First-principles data

According to MACE-MPA-0 (machine-learned potential), the neutral O self-interstitial ($\mathrm{O_{i}}$) in lead zirconate (PbZrO$_3$) [Imma] (30-atom cell, from the pure elements) has an E$_{form}$ of 1.9 eV.

According to r2SCAN, neutral antisite Zn on the S sublattice ($\mathrm{Zn_{S}}$) (next to 1 Cd, 2 Hg and 1 Zn) in CdHgZnS$_3$ [Pmm2] (24-atom cell, from the pure elements) has an E$_{form}$ of 3.5 eV.